{"compound": "BCl₁₂Y₇", "space_group": "No. 148", "method": "r2SCAN+rVV10", "field gradient Vzz (B) [×10²¹ V/m²]": 0.15, "field gradient's asymmetry (B)": 0.00, "quadrupole coupling size (B) [MHz]": 0.143, "highest NQR line (B) [MHz]": 0.071}
{"compound": "C₁₅H₁₄N₂OS", "space_group": "No. 2", "method": "r2SCAN+rVV10", "field gradient Vzz (O) [×10²¹ V/m²]": -15.3, "field gradient's asymmetry (O)": 0.10, "quadrupole coupling size (O) [MHz]": 9.46, "highest NQR line (O) [MHz]": 2.83, "field gradient Vzz (S) [×10²¹ V/m²]": -19.2, "field gradient's asymmetry (S)": 0.99}
{"compound": "CsCuO2", "space_group": "Cmcm", "method": "r2SCAN", "field gradient Vzz (Cs) [×10²¹ V/m²]": 7.00, "field gradient's asymmetry (Cs)": 0.60, "quadrupole coupling size (Cs) [MHz]": 0.580, "highest NQR line (Cs) [MHz]": 0.120, "field gradient Vzz (Cu) [×10²¹ V/m²]": -10.1, "field gradient's asymmetry (Cu)": 0.22}
{"compound": "C₉H₃Cl₄NO₂", "space_group": "No. 19", "method": "r2SCAN+rVV10", "field gradient Vzz (N) [×10²¹ V/m²]": -10.6, "field gradient's asymmetry (N)": 0.37, "quadrupole coupling size (N) [MHz]": 5.23, "highest NQR line (N) [MHz]": 4.41}
{"compound": "CaCuO2", "space_group": "P21/m", "method": "r2SCAN+U", "field gradient Vzz (Ca) [×10²¹ V/m²]": -3.07, "field gradient's asymmetry (Ca)": 0.28, "quadrupole coupling size (Ca) [MHz]": 3.03, "highest NQR line (Ca) [MHz]": 0.644, "field gradient Vzz (Cu) [×10²¹ V/m²]": -10.1, "field gradient's asymmetry (Cu)": 0.36}
{"compound": "C4H14Br2N2O", "space_group": "C2/c", "method": "r2SCAN+rVV10", "field gradient Vzz (O) [×10²¹ V/m²]": -14.5, "field gradient's asymmetry (O)": 0.80, "quadrupole coupling size (O) [MHz]": 9.00, "highest NQR line (O) [MHz]": 2.46, "field gradient Vzz (N) [×10²¹ V/m²]": -2.16, "field gradient's asymmetry (N)": 0.88}
{"compound": "NaFe(SeO3)2", "space_group": "Pnma", "method": "r2SCAN+U", "field gradient Vzz (Na) [×10²¹ V/m²]": -0.29, "field gradient's asymmetry (Na)": 0.74, "quadrupole coupling size (Na) [MHz]": 0.720, "highest NQR line (Na) [MHz]": 0.391, "field gradient Vzz (Fe) [×10²¹ V/m²]": -2.03, "field gradient's asymmetry (Fe)": 0.17}
{"compound": "potassium rhodium iridium sulfide (K₄RhIr₃S₈)", "space_group": "No. 166", "method": "r2SCAN", "field gradient Vzz (Rh) [×10²¹ V/m²]": 2.91, "field gradient's asymmetry (Rh)": 0.00}
{"compound": "C₃₀H₃₀CoF₆N₆O₂", "space_group": "No. 2", "method": "r2SCAN+rVV10", "field gradient Vzz (Co) [×10²¹ V/m²]": 11.9, "field gradient's asymmetry (Co)": 0.70, "quadrupole coupling size (Co) [MHz]": 121, "highest NQR line (Co) [MHz]": 24.6, "field gradient Vzz (O) [×10²¹ V/m²]": 12.1, "field gradient's asymmetry (O)": 0.83}
{"compound": "Tl2TiI5Br", "space_group": "I4mm", "method": "r2SCAN+rVV10", "field gradient Vzz (Br) [×10²¹ V/m²]": 12.5, "field gradient's asymmetry (Br)": 0.00, "quadrupole coupling size (Br) [MHz]": 93.3, "highest NQR line (Br) [MHz]": 46.6}
{"compound": "K6HgF8", "space_group": "R-3", "method": "r2SCAN", "field gradient Vzz (K) [×10²¹ V/m²]": 1.12, "field gradient's asymmetry (K)": 0.49, "quadrupole coupling size (K) [MHz]": 1.63, "highest NQR line (K) [MHz]": 0.848}
{"compound": "CuLaS₂SeSn", "space_group": "No. 63", "method": "r2SCAN", "field gradient Vzz (La) [×10²¹ V/m²]": 4.13, "field gradient's asymmetry (La)": 0.03, "quadrupole coupling size (La) [MHz]": 20.6, "highest NQR line (La) [MHz]": 4.41, "field gradient Vzz (Cu) [×10²¹ V/m²]": 2.11, "field gradient's asymmetry (Cu)": 0.87}
{"compound": "copper rhodium tin sulfide (CuRhSnS₄)", "space_group": "No. 74", "method": "r2SCAN", "field gradient Vzz (Sn) [×10²¹ V/m²]": -4.94, "field gradient's asymmetry (Sn)": 0.44}
{"compound": "Zr₆TaRh₅ intermetallic", "space_group": "No. 71", "method": "r2SCAN", "field gradient Vzz (Ta) [×10²¹ V/m²]": 1.12, "field gradient's asymmetry (Ta)": 0.60, "quadrupole coupling size (Ta) [MHz]": 86.1, "highest NQR line (Ta) [MHz]": 17.8}
{"compound": "GeLa₄Si", "space_group": "No. 59", "method": "r2SCAN", "field gradient Vzz (Ge) [×10²¹ V/m²]": 3.06, "field gradient's asymmetry (Ge)": 0.26, "quadrupole coupling size (Ge) [MHz]": 14.5, "highest NQR line (Ge) [MHz]": 2.41, "field gradient Vzz (Si) [×10²¹ V/m²]": 0.66, "field gradient's asymmetry (Si)": 0.82}
{"compound": "TaVRh₂ intermetallic", "space_group": "No. 123", "method": "r2SCAN", "field gradient Vzz (Ta) [×10²¹ V/m²]": -4.93, "field gradient's asymmetry (Ta)": 0.06, "quadrupole coupling size (Ta) [MHz]": 378, "highest NQR line (Ta) [MHz]": 80.9, "field gradient Vzz (V) [×10²¹ V/m²]": 2.12, "field gradient's asymmetry (V)": 0.17}